{"formula": "Co2Mn3Ti5", "sg": "R-3m", "xc": "r2SCAN", "magnetic moment [μB per atom]": 0.00}
{"formula": "RuWHf", "sg": "Cmcm", "xc": "r2SCAN", "formation energy [eV per atom]": -0.33}
{"formula": "AgAc2CaAs3(01-18) surface", "sg": "R3m", "xc": "r²SCAN+rVV10", "surface energy [J/m²]": 0.77}
{"formula": "Ni3WP4", "sg": "P21/m", "xc": "r²SCAN+rVV10", "formation energy [eV per atom]": -0.44}
{"formula": "Cu5O4", "sg": "P4/mbm", "xc": "r²SCAN+U", "magnetic moment [μB per atom]": 0.00}
{"formula": "Te2S6", "sg": "P21/c", "xc": "r²SCAN+rVV10", "formation energy [eV per atom]": 0.05}
{"formula": "Al2KSbO6", "sg": "C2/m", "case": "spin-unpolarized", "xc": "r2SCAN", "formation energy [eV per atom]": -2.48}
{"formula": "Ni3GaP3", "sg": "Pmn21", "xc": "r²SCAN+rVV10", "density [g/cm³]": 6.19, "energy above competing phases [meV/atom]": 65, "cohesive energy [eV/atom]": 4.51, "states at Fermi level [per eV per atom]": 0.26}